V_O–Cl complex near the a-Al$_{2}$O$_{3}$/a-SiO$_{2}$ interface, 1.2 Å into the amorphous Al2O3 from interface 1
functional: HSE06
remark: one site in one model; includes a wider rearrangement of the stack; not checked against measurements
energy released on binding a free Cl atom, with the defect in charge state +1 both before and after: 4.11 eV
energy released on binding a free Cl atom, with the defect in charge state 0 both before and after: 2.87 eV
E$_{bind}$ of Cl (isolated-atom reference, positive = stable against loss of the atom), E$_{F}$ at the amorphous Al$_{2}$O$_{3}$ CBM: 3.93 eV